{"formula": "WMoTe₄", "sg": "#8", "case": "+0.8% uniaxial strain along [010]", "xc": "rev-vdW-DF2", "longest W–neighbour distance in the first coordination sphere [angstrom]": 2.741, "mean transverse strain ε_trans [%]": -0.219}